DFT results

Within rev-vdW-DF2, the surface reaction Ir(acac)2(ads) + H(ads) → Ir(acac)(ads) + Hacac(ads) on Ir(211) (Hacac: acetylacetone (enol), acac: acetylacetonate) (remark: this method missed its lab check; the path may rise further; a lower path, on which other bonds change too, may exist; the barrier may be far too high, as the path may not begin at the reactant's lowest pose; only an estimate, as no saddle converged) is found to have an activation barrier with respect to the separately adsorbed reactants of 2.08 eV.
Within optB88-vdW//rev-vdW-DF2, the surface reaction Zn(C2H5)(ads) + RhF6(ads) → Zn(C2H5)F(ads) + RhF5(ads) on Rh(111) (remark: the same calculation in rev-vdW-DF2 missed its lab check; the saddle is only one stage's, and another may be higher; DFT didn't follow the whole path; the top lies below the separated reactants or products) is found to have an activation barrier with respect to the separately adsorbed reactants of -0.40 eV.
Within rev-vdW-DF2, the reaction MoF5* + B* → MoF4* + BF* on Mo(110) (remark: this method missed its lab check; a lower path, on which other bonds change too, may exist) is found to have an activation barrier with respect to the separately adsorbed reactants of 1.15 eV.
the surface step CH3CH2C(O)CHCHCHCH* + O* → CH3CH2C(O)CHCHCHC* + OH* on the (0001) face of ruthenium was studied in RPBE//rev-vdW-DF2, where its activation barrier with respect to the separately adsorbed reactants equals 1.54 eV.
the surface reaction N2H4(ads) + Cl(ads) → NH2NH(ads) + HCl(ads) on Hf/N-terminated HfN(100) was studied in optB88-vdW//rev-vdW-DF2 (remark: the same calculation in rev-vdW-DF2 missed its lab check; the program warned about an electronic state; freeing the products takes more than this barrier; probably too high; only an estimate, as no saddle converged; a reactant or product has no intact minimum), where its activation barrier with respect to the separately adsorbed reactants equals 1.72 eV.
Within optB88-vdW//rev-vdW-DF2, the reaction Me-amd* + CH3CH2OH* → HMe-amd* + CH3CH2O* on Cu(111) (HMe-amd: N,N'-dimethylacetamidine, Me-amd: N,N'-dimethylacetamidinate) (remark: the same calculation in rev-vdW-DF2 missed its lab check; the top lies below the separated reactants or products) is found to have an activation barrier with respect to the separately adsorbed reactants of -0.01 eV.